Simulation summary

pristine (111) facet of Ni, ordered monolayer of the thiol C6HF5S (R-SH → RS* + ½ H2, R = pentafluorophenyl), 2.75 molecules per nm², 1 per cell; optB88-vdW on rev-vdW-DF2 geometries (remark: not checked against measurements; noisy by about 0.05 eV); φ (uncoated substrate) 5.38 eV